DFT results

ordered Si0.25Ge0.75O2 (P-4) | r2SCAN50 | volume 16 Å³ per atom
Al2Ga2P2NSb (Pmm2) | PET-OMAD-S (machine-learned potential) | volume 19 Å³ per atom
LaTlSe2 (P63/mmc) | GGA-PBEsol | volume 31 Å³ per atom
NaSe2F2 (C2/m) | WC | volume 18 Å³ per atom